Calculated properties

crystal & system & theory & remark & out-of-plane electric field in the film (negative if it opposes the polarization) [MV/cm] \\
\hline
W/o-HfO₂/W stack in short circuit ((001)-oriented Pca2_1 film, (110)-oriented metal) & 8 cation planes thick, bcc W strained to fit the film, abrupt single-domain model, polarization counted from cubic fluorite, with 1 O removed for each outermost cation at its top interface, polarized toward the top interface & PBEsol on r2SCAN+rVV10 geometries & not checked against measurements & -4.6 \\
wurtzite Al₀.₆₇Sc₀.₃₃N(0001) film sandwiched between Ti-terminated TiN(111) electrodes under short-circuit conditions & 8 cation planes thick, ordered alloy with zigzag chains of the rarer cation, rock-salt TiN strained to fit the film, abrupt single-domain model, with Hf in place of all the outermost cations at its top interface, polarized away from the top interface & RPBE on r2SCAN+rVV10 geometries & not checked against measurements; the electrode is strained by up to 5.6% & 5.7 \\
Ta/o-HfO₂/Ta stack in short circuit ((001)-oriented Pca2_1 film, (110)-oriented metal) & t = 8 cation planes, Ta (bcc) strained to film, abrupt, single-domain, P relative to Fm-3m fluorite & PBEsol on r2SCAN+rVV10 geometries & not checked against measurements & 3.8 \\
short-circuited Pt(111)/wurtzite Al₀.₆₇Sc₀.₃₃N(0001)/Pt(111) capacitor & 8 cation planes thick, ordered alloy with zigzag chains of the rarer cation, fcc Pt strained to fit the film, single domain, with 1/3 F added for each outermost cation at its top interface, polarized toward the top interface & PBEsol on r2SCAN+rVV10 geometries & not checked against measurements & -4.1 \\
a shorted capacitor of wurtzite Zn0.67Mg0.33O (0001) between B-ended TiB2(0001) electrodes & 8 cation planes thick, ordered alloy with zigzag chains of the rarer cation, AlB2-type TiB2 strained to fit the film, abrupt single-domain model & LDA on r2SCAN+rVV10 geometries & not checked against measurements; the electrode is strained by up to 7.3%; an electrode reconstructed; carriers spilled into the film in r2SCAN+rVV10, so barriers and fields reflect a pinned band edge, not the interface & 11.3 \\
short-circuited VN(111)/Hf₀.₅Zr₀.₅O₂(001)/VN(111) capacitor with a polar Pca2_1 film and N-terminated electrodes & 8-cation-layer ordered-alloy film, NaCl-type VN coherently strained to it, single domain, atomically abrupt interfaces, cubic fluorite as the polarization reference & PBEsol on r2SCAN+rVV10 geometries & not checked against measurements; an electrode reconstructed; sensitive to spin & 8.2 \\
a shorted capacitor of polar (Pca21) Hf0.5Zr0.5O2 (001) between Ti-ended TiN(111) electrodes & 8 cation planes thick, ordered alloy, rock-salt TiN strained to fit the film, single domain, polarization counted from cubic fluorite, with Ge in place of all the outermost cations at its top interface, polarized away from the top interface & LDA on r2SCAN+rVV10 geometries & not checked against measurements; an interface reacted; the film became distorted at an interface & -10.1 \\
short-circuited Pt(111)/wurtzite Al₀.₈₆B₀.₁₄N(0001)/Pt(111) capacitor & single-domain film of 8 cation layers, minority cations ordered in zigzag chains, sharp interfaces, fcc Pt electrodes strained to the film lattice & PBEsol on r2SCAN+rVV10 geometries & not checked against measurements; an electrode reconstructed & -0.2 \\
Pca2_1 Hf₀.₅Zr₀.₅O₂(001) ferroelectric capacitor with RuAl(110) top and bottom electrodes in short circuit & 8 cation planes thick, ordered alloy, CsCl-type RuAl strained to fit the film, abrupt single-domain model, polarization counted from cubic fluorite, with 1 O added for each outermost cation at its top interface, polarized away from the top interface & LDA on r2SCAN+rVV10 geometries & not checked against measurements; an electrode reconstructed & 0.4 \\
Au/o-Hf₀.₅Zr₀.₅O₂/Au stack in short circuit ((001)-oriented Pca2_1 film, (111)-oriented metal) & film thickness 8 cation planes, chemically ordered alloy, face-centered cubic gold strained in-plane to match the film, atomically sharp interfaces, single-domain state, P measured from cubic fluorite & RPBE on r2SCAN+rVV10 geometries & not checked against measurements; an electrode reconstructed & 0.6 \\
short-circuited TaN(111)/Hf₀.₅Zr₀.₅O₂(001)/TaN(111) capacitor with a polar Pca2_1 film and Ta-terminated electrodes & 8 cation planes thick, ordered alloy, rock-salt TaN strained to fit the film, abrupt single-domain model, polarization counted from cubic fluorite, with 1/2 O removed and 1/2 F added for each outermost cation at its top interface, polarized toward the top interface & PBEsol on r2SCAN+rVV10 geometries & not checked against measurements; an electrode reconstructed & 3.6 \\
a shorted capacitor of polar (Pca21) Hf0.5Zr0.5O2 (001) between Hf-ended HfN(111) electrodes & 8 cation planes thick, ordered alloy, rock-salt HfN strained to fit the film, abrupt single-domain model, polarization counted from cubic fluorite & r2SCAN+rVV10 & not checked against measurements; the electrode is strained by up to 5.3%; the film became distorted at an interface & -3.0 \\
wurtzite Al₀.₇₅Y₀.₂₅N(0001) film sandwiched between N-terminated HfN(111) electrodes under short-circuit conditions & idealized single-domain stack with sharp interfaces, film of 8 cation planes with minority cations ordered in zigzag chains, its in-plane lattice imposed on HfN (NaCl prototype) & r2SCAN+rVV10 & not checked against measurements; an electrode reconstructed & -4.4 \\
short-circuited Mo(110)/wurtzite Al₀.₆₇Sc₀.₃₃N(0001)/Mo(110) capacitor & 8 cation planes thick, ordered alloy with zigzag chains of the rarer cation, bcc Mo strained to fit the film, abrupt single-domain model, with Sc in place of all the outermost cations at its top interface, polarized away from the top interface & LDA on r2SCAN+rVV10 geometries & not checked against measurements; carriers spilled into the film in r2SCAN+rVV10, so barriers and fields reflect a pinned band edge, not the interface & 10.0 \\
short-circuited TiB₂(0001)/ZrO₂(001)/TiB₂(0001) capacitor with a polar Pca2_1 film and Ti-terminated electrodes & 8-cation-layer monodomain film, abrupt interfaces, AlB₂-type TiB₂ electrodes strained to match, cubic fluorite as the polarization reference & RPBE on r2SCAN+rVV10 geometries & not checked against measurements; the film became distorted at an interface & -2.0 \\
a shorted capacitor of polar (Pca21) HfO2 (001) between NiO2-ended LaNiO3(001) electrodes & 8 cation planes thick, cubic perovskite LaNiO3 strained to fit the film, abrupt single-domain model, polarization counted from cubic fluorite & PBEsol on r2SCAN+rVV10 geometries & not checked against measurements; the electrode is strained by up to 6.6%; an electrode reconstructed; sensitive to spin; a band edge is near the Fermi level in r2SCAN+rVV10, so carriers may spill into the film & -0.2 \\